Computed values

With r2SCAN, we obtain for Rb2ZnH4 in Pnma (remark: without LO-TO splitting) a highest zone-center phonon frequency of 1559 cm-1.

Calculations on MgHgO$_2$ in C2/c with r2SCAN yield a mean on site force constant (Mg) of 136 N/m, a mean on site force constant (Hg) of 262 N/m and a mean on site force constant (O) of 183 N/m.

With r²SCAN + SOC, we obtain for conduction electrons in Al$_2$SeO$_6$ in Pnnm a Seebeck coefficient at 900 K (doping 1e+18 per cm³) of -696 μV/K, a Seebeck coefficient at 900 K (doping 1e+19 per cm³) of -499 μV/K, a Seebeck coefficient at 900 K (doping 1e+20 per cm³) of -310 μV/K and a Seebeck coefficient at 900 K (doping 1e+21 per cm³) of -162 μV/K.

Calculations on layered perovskite K$_2$MgF$_4$ (300 K) with r2SCAN yield a cubic forces at classical thermal displacements percent of harmonic of 20, a four phonon percent of heat carrying phonons scattering of 17 and a tunnelling percent of conductivity of 9.

With HSE06 + SOC, we obtain for Mg3Sb2 in P-3m1 a undoped carriers of each sign (300 K) of 8.6e+14 per cm³, a undoped carriers of each sign (600 K) of 3.1e+17 per cm³ and a undoped carriers of each sign (900 K) of 3.1e+18 per cm³.

With HSE06 + SOC, we obtain for holes in Mg3BN3 in P4/mmm a Seebeck coefficient at 300 K (doping 1e+18 per cm³) of 700 μV/K, a Seebeck coefficient at 300 K (doping 1e+19 per cm³) of 502 μV/K, a Seebeck coefficient at 300 K (doping 1e+20 per cm³) of 304 μV/K and a Seebeck coefficient at 300 K (doping 1e+21 per cm³) of 115 μV/K.

Calculations on BiRhO$_3$ in R3c with r2SCAN yield a mean phonon frequency (Bi) of 101 cm-1, a mean phonon frequency (Rh) of 236 cm-1 and a mean phonon frequency (O) of 414 cm-1.

With r2SCAN, we obtain for CuMg(SeO$_4$)$_2$ in P2$_1$/c (600 K) a median free path (heat carriers) of 13 nm, a median speed (heat carriers) of 2.6 km/s and a median lifetime (heat carriers) of 4.9 ps.